Simulation summary

[GFN1-xTB (tight binding)] B4P3Sb (Amm2), -0.75% uniaxial strain along [100]: volume = 13.0 Å³/atom
[HSE06 hybrid DFT] palladium thallium bromide PdTl2Br6 (Fm-3m): volume = 31.6 Å³/atom
[optB86b-vdW] Mo4ZnC2P (P-6m2), on the lattice of Nb4ZnC2P: density of states within about 0.2 eV of the Fermi level = 0.539 states/eV per atom
[GGA-PBEsol] MgB2SeS3 (Cm): lowest optical phonon at the zone centre (negative if imaginary) = 52.05 cm⁻¹
[PET-MAD-S 1.6 (machine-learned potential)] Ag-Al compound AgAl7 (Cmmm): energy of formation = 0.00 eV/atom
[M06-SX] silver tin bromide AgSn2Br5 (C2/c): calculated band gap = 3.37 eV
[HSE06 hybrid DFT] BaMgB2O5 (C2), +1% biaxial strain in the (100) plane, other dimensions held: calculated band gap = 6.01 eV
[WC] lanthanum platinum palladium silicide LaPt2PdSi2 (P-3m1): density of states within about 0.2 eV of the Fermi level = 0.453 states/eV per atom
[SOGGA] Cd5SnS4Se2 (P-3m1) (remark: without LO-TO splitting): top optical phonon = 253 cm-1
[r2SCAN meta-GGA] Mg-Cd-Sn compound MgCd2Sn (P4/mmm), on the lattice of MgAg2Sn: phonon-limited resistivity at 300 K = 5.1 μΩ cm
[GW (G₀W₀@HSE06)] Al2SSe2 (Imm2): calculated band gap = 3.84 eV
[r2SCAN meta-GGA] hafnium titanium selenide Hf3TiSe8 (P1): energy of formation = -1.31 eV/atom
[r2SCAN+rVV10] Pb2Fe2OS2F2 (I4/mmm): largest spin moment on one atom = 3.414 μB
[HSE12s] sodium bismuth indium telluride Na2BiInTe4 (P2/m): calculated smallest direct gap = 1.012 eV, hole mass (harmonic mean over directions) = 0.556 m_e
[BLYP+D3(BJ)+SOC] silver cadmium iridium hydride AgCdIrH6 (F-43m): lowest optical phonon at the zone centre (negative if imaginary) = -382.7 cm⁻¹
[HSE06 hybrid DFT] trigonal BaSi2: lowest optical phonon at the zone centre (negative if imaginary) = 139.9 cm⁻¹
[SevenNet-l3i5 (machine-learned potential)] Nb-Cr compound Nb5Cr (Cmmm), -2.4% biaxial strain in the (010) plane: lowest optical phonon at the zone centre (negative if imaginary) = 92.46 cm⁻¹
[GGA-PBEsol] CaAgAsO4 (I-4): hole mass (harmonic mean over directions) = 4.624 m_e, shear modulus (Hill average) = 6.10 GPa, Young's modulus (Hill average) = 17.59 GPa, elastic constant C11 = 73.94 GPa, elastic constant C12 = 54.08 GPa
[GGA-PBEsol] Ba-La-Pt-Bi compound BaLaPt2Bi2 (P-3m1), on the lattice of BaLaNi2Bi2: lowest optical phonon at the zone centre (negative if imaginary) = 48.33 cm⁻¹
[GGA-PBEsol] CsMg4As3 (P4/mmm) (remark: doubtful): mean electronic relative permittivity = 7.687, long-wavelength refractive index (mean over directions) = 2.772
[r2SCAN-L] iron zirconium silicide Fe4ZrSi3 (P4/mmm): energy of formation = -0.33 eV/atom
[r2SCAN+D3(BJ)] Te2Se (P63mc) (remark: without LO-TO splitting): top optical phonon = 204 cm-1
[GGA-PBEsol] Eu-La-Ga compound EuLa2Ga3 (P4/mmm): density of states within about 0.2 eV of the Fermi level = 1.218 states/eV per atom, spin polarisation near the Fermi level = 28.61 %, shear modulus (Hill average) = 26.42 GPa, Young's modulus (Hill average) = 67.86 GPa, elastic constant C11 = 71.31 GPa, elastic constant C12 = 40.25 GPa
[HSE06 hybrid DFT] Ti-Cu-Al compound TiCuAl5 (P4/mmm): density of states within about 0.2 eV of the Fermi level = 0.449 states/eV per atom, shear modulus (Hill average) = 46.51 GPa, Young's modulus (Hill average) = 121.0 GPa, elastic constant C11 = 160.2 GPa, elastic constant C12 = 40.70 GPa, elastic constant C13 = 89.27 GPa